an unsupported 5-cation-layer (111) slab cleaved from ferroelectric o-ZrO2 (Pca21) (polar axis: c, cell: 1x2 (92 Å²), positive face: F⁻ added, negative face: F replaces O, 1 of each per cell) was studied in r²SCAN+rVV10 (remark: not checked against measurements), where its spacing between cation layers 1 and 2 (counted from the polarization's positive face) equals 2.973 Å, its spacing between cation layers 2 and 3 (counted from the polarization's positive face) equals 2.971 Å, its spacing between cation layers 3 and 4 (counted from the polarization's positive face) equals 2.975 Å and its spacing between cation layers 4 and 5 (counted from the polarization's positive face) equals 2.960 Å.
a free-standing (010) film of 6 cation layers cut from monoclinic (P21/c) HfO2 (with 1 × (O replaced by 2 F) on each face per 26 Å² cell) was studied in r²SCAN+rVV10 (remark: not checked against measurements), where its spacing between cation layers 1 and 2 (counted from the surface, mean of both faces) equals 2.589 Å, its spacing between cation layers 2 and 3 (counted from the surface, mean of both faces) equals 2.599 Å and its spacing between cation layers 3 and 4 (counted from the surface, mean of both faces) equals 2.586 Å.